Calculated properties

| formula | symmetry | functional | shear modulus [GPa] | Young's modulus E [GPa] | lab value |
|---|---|---|---|---|---|
| hexagonal Lu$_{2}$OsIr$_{3}$ | P6$_{3}$/mmc, hexagonal | r2SCAN+rVV10 | 93 | 248 | - |
| rhombohedral ScGa$_{3}$S$_{6}$ | R$\bar{3}$, rhombohedral | r2SCAN | 38 | 97 | - |
| orthorhombic TmCuGa | Imm2, orthorhombic | r2SCAN | 58 | 145 | - |
| Ni15InSi8O32 | Cm | r2SCAN+U | 79 | 211 | - |
| tetragonal W$_{2}$MnB$_{2}$ | P4/mbm, tetragonal | r2SCAN | 207 | 510 | - |
| orthorhombic HfNb$_{3}$C$_{4}$ | Cmmm, orthorhombic | r2SCAN | 211 | 512 | - |
| trigonal UZr$_{2}$N$_{3}$ | P$\bar{3}$m1, trigonal | r2SCAN | 146 | 364 | - |
| ThBi | Pm-3m | r2SCAN | 35 | 91 | - |
| monoclinic Hf$_{4}$BN$_{3}$ | C2/m, monoclinic | r2SCAN | 179 | 433 | - |
| orthorhombic KBi$_{2}$CuS$_{4}$ | Cmc2$_{1}$, orthorhombic | r2SCAN+rVV10 | 23 | 57 | - |
| tetragonal Ta$_{2}$Mo | I4/mmm, tetragonal | r2SCAN | 58 | 160 | - |
| V2Fe7 | P-3m1 | r2SCAN | 93 | 236 | - |
| rhombohedral NaSbTe$_{2}$ | R$\bar{3}$m, rhombohedral | r2SCAN | 19 | 47 | - |
| monoclinic CuScW$_{2}$O$_{8}$ | P2/c, monoclinic | r2SCAN | 52 | 139 | - |
| 6H-CaAlSi | - | r2SCAN | 44 | 105 | - |
| rhombohedral Sc$_{17}$B$_{36}$Te | R$\bar{3}$m, rhombohedral | r2SCAN | 191 | 429 | - |
| cubic CrMnCoSi | F$\bar{4}$3m, cubic | r2SCAN | 105 | 260 | - |
| cubic NiInSb | F$\bar{4}$3m, cubic | r2SCAN+rVV10 | 39 | 103 | - |
| rhombohedral Bi$_{2}$Se$_{3}$ | R$\bar{3}$m, rhombohedral | r2SCAN | 15 | 36 | Bi2Se3 (R-3m): Young's modulus = 58.6 GPa (film, polycrystalline, (00l)-textured, nanoindentation) |
| triclinic In$_{2}$Ga$_{4}$O$_{9}$ | P$\bar{1}$, triclinic | r2SCAN+rVV10 | 66 | 174 | - |
| AgPt4Tb | F-43m | r2SCAN | 78 | 207 | - |
| rhombohedral Pb$_{4}$Bi$_{2}$Te$_{7}$ | R$\bar{3}$m, rhombohedral | r2SCAN+rVV10 | 22 | 55 | - |
| tetragonal Mg$_{4}$Cu | P4/mbm, tetragonal | r2SCAN | 22 | 57 | - |
| triclinic Y$_{2}$Ge$_{2}$O$_{7}$ | P$\bar{1}$, triclinic | r2SCAN | 55 | 145 | - |